With PBEsol, we obtain for a manganese-on-iron substitution in FeV3 (Pm-3n) (1 of 8 replaced) a substitution energy of 0.22 eV.

With HSE06, we obtain for P substituting for S (site 1 of 5) in CdZn5S5Se (Cm) (1 in 15) (remark: doubtful: it includes the strain energy of another functional's geometry) a substitution energy of 2.77 eV.

Calculations on Ni substituting for Pt (6-fold site) in PuPt5 (F-43m) (1 in 20) with MACE-MPA-0 (machine-learned potential) (remark: not the ground state) yield a substitution energy of -0.08 eV.

Calculations on a sulfur-on-selenium substitution (site 1 of 3) in Mo4Se3Te5 (Pm) (1 of 6 replaced) with r2SCAN+rVV10 yield a substitution energy of -0.31 eV.

Calculations on Au substituting for Cu in SrNiCuSi (P-6m2) (1 in 8) with SG4 (remark: doubtful: it includes the strain energy of another functional's geometry) yield a substitution energy of -0.20 eV.

Calculations on a lithium-on-zinc substitution in ZnGd2O4 (C2/m) (1 of 4 replaced) with HSE06 yield a substitution energy of 0.95 eV.

With HSE06, we obtain for a nickel-on-iridium substitution in AlCuIrMg (F-43m) (1 of 8 replaced) (remark: doubtful: it includes the strain energy of another functional's geometry) a substitution energy of 0.88 eV.

With HSE06, we obtain for Pt substituting for Cu in stannite Cu2HgSiTe4 (I-42m) (1 in 8) (remark: doubtful: it includes the strain energy of another functional's geometry) a substitution energy of 0.97 eV.

Calculations on Lu substituting for La (8-fold site) in La3Pd2Sn4 (C2/m) (1 in 12) with PBEsol yield a substitution energy of 0.77 eV.

Calculations on Cd substituting for Hg in Li2HgSnTe4 (I-42m) (1 in 4) with HSE06 (remark: doubtful: it includes the strain energy of another functional's geometry) yield a substitution energy of -0.63 eV.

Calculations on a palladium-on-platinum substitution (next to 6 Pt and 6 Rh) in Pt7Rh5 (C2/m) (1 of 21 replaced) with HSE06 yield a substitution energy of 0.12 eV.

Calculations on an oxygen-on-carbon substitution in TaTiC2 (I41/amd) (1 of 16 replaced) with HSE06 (remark: doubtful: it includes the strain energy of another functional's geometry) yield a substitution energy of -2.85 eV.

With PET-OMat-S (machine-learned potential), we obtain for an aluminum-on-magnesium substitution in In2Zr9Mg (P4/mmm) (1 of 4 replaced) a substitution energy of -1.33 eV.

Calculations on an antimony-on-iridium substitution in CuIrCa2N (P4/mmm) (1 of 6 replaced) with r2SCAN-L (remark: doubtful: it includes the strain energy of another functional's geometry) yield a substitution energy of 1.58 eV.

With PBEsol, we obtain for a rhodium-on-copper substitution in infinite-layer CuCaO2 (1 of 8 replaced) a substitution energy of 0.94 eV.

With SCAN+rVV10, we obtain for P substituting for S (site 1 of 2) in SnPt3S4Se4 (P-3m1) (1 in 16) (remark: doubtful: it includes the strain energy of another functional's geometry) a substitution energy of 0.51 eV.

With r2SCAN, we obtain for In substituting for Au in Mg2PdAu4Zn (P4/mmm) (1 in 16) a substitution energy of 0.35 eV.

With optB86b-vdW, we obtain for an iodine-on-tellurium substitution in TlKTe2 (I4/mcm) (1 of 16 replaced) (remark: doubtful: it includes the strain energy of another functional's geometry) a substitution energy of -1.25 eV.

Calculations on a lithium-on-zinc substitution in Ga2ZnMg5 (P63/mmc) (1 of 6 replaced) with N12 (remark: doubtful: it includes the strain energy of another functional's geometry) yield a substitution energy of 0.12 eV.

Calculations on a strontium-on-calcium substitution in Al2Ni3Ca (P6/mmm) (1 of 6 replaced) with PBEsol yield a substitution energy of 0.48 eV.

Calculations on a cadmium-on-manganese substitution (next to 6 Co and 2 Mn) in Co3Mn4 (R-3) (1 of 16 replaced) with r2SCAN+rVV10 (remark: doubtful: it includes the strain energy of another functional's geometry) yield a substitution energy of 1.34 eV.

With r2SCAN+SOC, we obtain for a gallium-on-silicon substitution in AuSrSi (P-6m2) (1 of 8 replaced) a substitution energy of 0.09 eV.

Calculations on a rhenium-on-magnesium substitution in rock-salt magnesium selenide (1 of 16 replaced) with PET-OMat-S (machine-learned potential) yield a substitution energy of 5.24 eV.

Calculations on a zirconium-on-titanium substitution (site 3 of 3) in Al2Ti3HfC2 (P3m1) (1 of 12 replaced) with r2SCAN+SOC yield a substitution energy of 0.26 eV.